| Formula | Space group | Functional | Result |
|---|---|---|---|
| Li-Nd-Bi compound Li3NdBi2 | P-3m1 | r2SCAN meta-GGA | imaginary dielectric function ε2 (interband only) at 0.5 eV 0.26; imaginary dielectric function ε2 (interband only) at 0.75 eV 0.07; imaginary dielectric function ε2 (interband only) at 1 eV 4.5; imaginary dielectric function ε2 (interband only) at 1.25 eV 9.5; imaginary dielectric function ε2 (interband only) at 1.5 eV 18; imaginary dielectric function ε2 (interband only) at 2 eV 14 |
| HfFe4Ga | F-43m | r2SCAN meta-GGA | imaginary dielectric function ε2 (interband only) at 3 eV 15; imaginary dielectric function ε2 (interband only) at 5 eV 9.2 |